DFT results

At the r²SCAN ΔSCF on r²SCAN+rVV10 geometries level, a surface Al atom (bonded to 4 O, and to Cl of the adsorbate; 1.0 Å below the adsorbate-free surface's top heavy atom) beside intact adsorbed ZrCl4 on clean a-Al2O3 slab (coverage 0.90 per nm²) (remark: its lab check passed, but had no case like this; one small patch, and a learned potential made the glass; at best metastable, as a reacted form is lower) shows an Al 2p3/2 chemical shift referenced to the substrate's own Al 2p3/2 line of 0.53 eV, an Al 2p3/2 core-level shift excluding final-state screening, relative to the same line of the substrate of 0.62 eV and a final-state relaxation term in BE(Al 2p3/2) − BE(substrate Al 2p3/2) of -0.09 eV.